Simulation summary

the transition state for the gas-phase silylation reaction NbBr5 + Si2Cl6 → Nb(SiCl3)Br4 + SiBrCl3 (singlet path) was studied in ωB97X-D3(BJ), where its Nb···Br separation in the bond undergoing cleavage equals 2.81 angstrom, its Mayer bond order of the breaking Nb–Br bond equals 0.50, its breaking Si–Si bond length equals 2.72 angstrom, its MBO of the breaking Si–Si bond equals 0.53, its incipient Nb–Si bond distance equals 3.29 angstrom and its forming-bond Nb-Si Mayer BO equals 0.20.